| Compound | Symmetry | System | Functional | Remark | Result | experimental value |
|---|---|---|---|---|---|---|
| carbon diselenide | P4_2/mnm, No. 136 | 2 GPa, relaxed from the P41212 structure | HSE06+D3 | - | density 3.517 g/cc; nearest-neighbor distance averaged over all atoms 1.683 Å; smallest separation between any carbon atom and another atom 1.683 Å | - |
| Pt5Ni4Ag | P4/mmm | - | GGA-PBEsol | - | density 16.34 g/cc; nearest-neighbor distance averaged over all atoms 2.603 Å; cell length a 2.700 Å; c-axis lattice parameter 18.37 Å; average Ag-site bond length (12 nearest neighbors) 2.814 Å | - |
| TiTaFeIr | F-43m, No. 216 | - | r²SCAN | - | density 13.29 g/cc; nearest-neighbor distance averaged over all atoms 2.684 Å; cell length a 6.199 Å; average Ir-site bond length (8 nearest neighbors) 2.684 Å | - |
| Sr2CuN2O8 | C2/m, No. 12 | - | r²SCAN | - | density 3.896 g/cc; nearest-neighbor distance averaged over all atoms 1.602 Å; cell length a 11.39 Å; b-axis length 4.832 Å; c-axis lattice parameter 6.285 Å; conventional unit-cell parameter β 103.4 degrees | - |
| C2H6IBi | Pbca, No. 61 | - | HSE06+D3 | - | density 3.862 g/cc; nearest-neighbor distance averaged over all atoms 1.402 Å; cell length a 6.731 Å; b-axis length 10.62 Å; c-axis lattice parameter 17.60 Å; average Bi-site bond length (2 nearest neighbors) 2.248 Å | - |
| Ge2Mg2S3Te | Cm, No. 8 | - | GGA-PBEsol | - | density 4.201 g/cc; nearest-neighbor distance averaged over all atoms 2.559 Å; cell length a 12.89 Å; b-axis length 3.842 Å; c-axis lattice parameter 6.738 Å; conventional unit-cell parameter β 98.22 degrees | - |
| TaCoCu4 | F-43m | - | GGA-PBEsol | - | density 11.35 g/cc; nearest-neighbor distance averaged over all atoms 2.466 Å; cell length a 6.613 Å; average Ta-site bond length (16 nearest neighbors) 2.773 Å | - |
| Ti4Ge3O | Cmmm | - | r²SCAN | - | density 5.690 g/cc; nearest-neighbor distance averaged over all atoms 2.303 Å; cell length a 7.386 Å; b-axis length 10.38 Å; c-axis lattice parameter 3.237 Å; average Ge-site bond length (6 nearest neighbors) 2.634 Å | - |
| NaBa2O6At | Fm-3m, No. 225 | ε_[001] = -2.4%, uniaxial | HSE | - | density 6.622 g/cc; nearest-neighbor distance averaged over all atoms 2.186 Å; shortest bond length from O to its first coordination sphere 1.947 Å; largest O–ligand distance in the first coordination shell 1.965 Å; ⟨ε_⊥⟩ 0.589 % | - |
| Zn2Hg2STe3 | P3m1 | - | r²SCAN | - | density 6.649 g/cc; nearest-neighbor distance averaged over all atoms 2.604 Å; cell length a 4.360 Å; c-axis lattice parameter 14.36 Å; average Zn-site bond length (4 nearest neighbors) 2.623 Å | - |
| OsTe2Br12 | C2/m | - | r2SCAN+rVV10 | - | density 4.776 g/cc; nearest-neighbor distance averaged over all atoms 2.509 Å; cell length a 14.46 Å; b-axis length 11.34 Å; c-axis lattice parameter 6.528 Å; conventional unit-cell parameter β 114.2 degrees | - |
| C6H6INO | P2_1, No. 4 | pressurized to 1.5 GPa | HSE06+D3 | - | density 2.463 g/cc; nearest-neighbor distance averaged over all atoms 1.190 Å; shortest bond length from C to its first coordination sphere 1.080 Å; largest C–ligand distance in the first coordination shell 1.499 Å; change in cell volume -9.847 % | - |
| Na3MoO4 | I-42m | - | GGA-PBEsol | - | density 3.167 g/cc; nearest-neighbor distance averaged over all atoms 2.015 Å; cell length a 5.494 Å; c-axis lattice parameter 7.952 Å; average Mo-site bond length (4 nearest neighbors) 1.830 Å | - |
| Mn2CrGa3 | P4/mmm, No. 123 | - | r²SCAN | not the ground state | density 7.153 g/cc; nearest-neighbor distance averaged over all atoms 2.695 Å; cell length a 2.779 Å; c-axis lattice parameter 22.31 Å; average Cr-site bond length (12 nearest neighbors) 2.745 Å | - |
| CaZrPb2O6 | P4mm, No. 99 | - | r²SCAN | - | density 7.146 g/cc; nearest-neighbor distance averaged over all atoms 2.151 Å; cell length a 4.137 Å; c-axis lattice parameter 8.713 Å; mean first-shell distance at the Zr site 1.942 Å | - |
| Mo3Ir4Co | Cmm2, No. 35 | - | r²SCAN | - | density 16.22 g/cc; nearest-neighbor distance averaged over all atoms 2.643 Å; cell length a 5.437 Å; b-axis length 7.633 Å; c-axis lattice parameter 5.505 Å; average Ir-site bond length (12 nearest neighbors) 2.729 Å | - |
| PbBi2ZrO6 | R3, No. 146 | - | HSE | - | density 8.400 g/cc; nearest-neighbor distance averaged over all atoms 2.170 Å; cell length a 6.050 Å; c-axis lattice parameter 15.20 Å; average Pb-site bond length (6 nearest neighbors) 2.545 Å | - |
| ZrTi3Se6Te2 | P3m1, No. 156 | - | r2SCAN+rVV10 | - | density 5.463 g/cc; nearest-neighbor distance averaged over all atoms 2.623 Å; cell length a 3.673 Å; c-axis lattice parameter 25.08 Å; average Ti-site bond length (6 nearest neighbors) 2.636 Å | - |
| Cr3NiSi4 | R3 | - | GGA-PBEsol | - | density 5.863 g/cc; nearest-neighbor distance averaged over all atoms 2.298 Å; cell length a 6.438 Å; c-axis lattice parameter 7.740 Å; average Cr-site bond length (13 nearest neighbors) 2.590 Å | - |
| Pb2ZnSnS4 | Pmm2, No. 25 | - | r²SCAN | - | density 6.228 g/cc; nearest-neighbor distance averaged over all atoms 2.688 Å; cell length a 3.962 Å; b-axis length 5.803 Å; c-axis lattice parameter 8.427 Å; average Zn-site bond length (6 nearest neighbors) 2.762 Å | - |
| BeMg3S4 | I-42m, No. 121 | - | r²SCAN | - | density 2.149 g/cc; nearest-neighbor distance averaged over all atoms 2.259 Å; cell length a 5.477 Å; c-axis lattice parameter 10.83 Å; average Mg-site bond length (4 nearest neighbors) 2.442 Å | - |
| HfTi2C4 | Immm, No. 71 | - | GGA-PBEsol | - | density 8.248 g/cc; nearest-neighbor distance averaged over all atoms 1.904 Å; cell length a 2.727 Å; b-axis length 3.202 Å; c-axis lattice parameter 14.86 Å; mean first-shell distance at the C site 1.731 Å | - |
| zincblende stannous telluride | - | - | r²SCAN | - | density 4.440 g/cc; nearest-neighbor distance averaged over all atoms 3.104 Å; cell length a 7.169 Å; smallest separation between any tin atom and another atom 3.104 Å | SnTe (cubic, Fm-3m): density = 6.451 g/cm³ (single crystal, 250 K) |
| Heusler MnCo2Sn | - | ε_[110] = +3%, uniaxial | GGA-PBEsol | - | density 9.302 g/cc; nearest-neighbor distance averaged over all atoms 2.539 Å; shortest bond length from Mn to its first coordination sphere 2.535 Å; largest Mn–ligand distance in the first coordination shell 2.599 Å; ⟨ε_⊥⟩ -0.809 % | - |